crystal & symmetry & system & method & calculated electronic band gap [eV] \\
\hline
Fe$_{5}$CoRh$_{2}$ & I4/mmm, No. 139 & - & LDA & 0.00 \\
Ti2NiAu & P4mm & - & HSE06 & 0.00 \\
Ti$_{2}$RuAu & P4/mmm, No. 123 & (110)-oriented surface, 8.6 Å thick layer & HSE06 & 0.00 \\
Ag$_{5}$Sn & - & film, in (010) orientation,, slab thickness ca. 9 Å, Miller indices {110} in the underlying cubic lattice, In substitution at the outermost Ag positions & PBEsol & 0.00 \\
TaCo$_{6}$Si$_{6}$ & P6/mmm, No. 191 & (10$\bar{1}$1)-oriented surface, 10.9 Å thick layer & HSE06 & 0.00 \\
Al$_{2}$B$_{3}$P$_{4}$As & R3m, No. 160 & - & OFR2 & 0.62 \\
TiNb$_{2}$Mo$_{4}$Al & R$\bar{3}$m, No. 166 & (10$\bar{1}$0)-oriented surface, 5.2 Å thick layer & HSE06 & 0.00 \\
Ge2Bi2Se5 & P-3m1 & - & r2SCAN+rVV10 & 0.60 \\
In$_{2}$AlNP$_{2}$ & Imm2, No. 44 & (010)-oriented surface, 9.8 Å thick layer & r2SCAN+D3(BJ) & 0.38 \\
Sc$_{5}$As$_{4}$Se & I4/m, No. 87 & - & BEEF-vdW & 0.00 \\
Al$_{5}$PSb$_{4}$ & R3m, No. 160 & (11$\bar{2}$0)-oriented surface, 4.3 Å thick layer & PBEsol & 1.50 \\
Bi$_{2}$AsS & R$\bar{3}$m, No. 166 & (11$\bar{2}$0)-oriented surface, 4.0 Å thick layer & HSE12s+SOC & 0.00 \\
Mn3CrGa2 & Amm2 & - & vdW-DF-cx & 0.00 \\
Co$_{3}$Cu$_{4}$ & Imm2, No. 44 & (110)-oriented surface, 10.1 Å thick layer & r2SCAN+rVV10 & 0.00 \\
Mg$_{2}$SeI$_{2}$ & P$\bar{3}$m1, No. 164 & isolated sheet, layer count 3 & HSE06+D3 & 3.43 \\
Fe$_{8}$Si & I4/mmm, No. 139 & - & HSE06 & 0.00 \\